DFT results

According to PBEsol, tetragonal Yb2PdAuSb2 (space group P-4m2) has a bulk modulus of 80 GPa. According to PBEsol, Mg2HgZnS4 (space group I-42m) has a bulk modulus of 63 GPa. At the rev-vdW-DF2 level, S (space group C2221) shows a bulk modulus of 13 GPa. Experiment gives S (orthorhombic, Fddd) a bulk modulus of 7.7 GPa. At the PET-MAD-S 1.6 (machine-learned potential) level, tetragonal HfPd2Cu (space group I4/mmm) shows a bulk modulus of 159 GPa. According to PET-OMat-S (machine-learned potential), AuNiF6 (space group P-3) has a bulk modulus of 24 GPa. According to SevenNet-l3i5 (machine-learned potential), monoclinic NaZr3O6 (space group Cm) has a bulk modulus of 143 GPa. At the SevenNet-l3i5 (machine-learned potential) level, trigonal Mg3Zn3Se5Te (space group P3m1) shows a bulk modulus of 47 GPa. According to PBEsol, rhombohedral RbNbO3 (space group R3m) (on the lattice of KNbO3) has a bulk modulus of 157 GPa. At the PET-OMat-S (machine-learned potential) level, rhombohedral Rh2NiAl4 (space group R-3m) shows a bulk modulus of 149 GPa. According to MACE-MPA-0 (machine-learned potential), monoclinic Sr2AuSbO6 (space group C2/m) (on the lattice of Sr2AuBiO6) has a bulk modulus of 72 GPa. At the PBEsol level, tetragonal SrCu2Ga2 (space group P4/nmm) shows a bulk modulus of 73 GPa. According to HSE06, Lu3C2 (space group P-3m1) (on the lattice of Sc3C2) has a bulk modulus of 113 GPa. According to PET-OMAD-S (machine-learned potential), Zn4S2SeTe (space group Ama2) has a bulk modulus of 63 GPa. At the PBEsol level, monoclinic WCo2 (space group C2/m) (on the lattice of TaCo2) shows a bulk modulus of 242 GPa. According to PBEsol, tetragonal CoPtNi2 (space group P4/mmm) has a bulk modulus of 236 GPa. At the PET-MAD-S 1.6 (machine-learned potential) level, CaMg3Ti4N8 (space group P1) shows a bulk modulus of 121 GPa.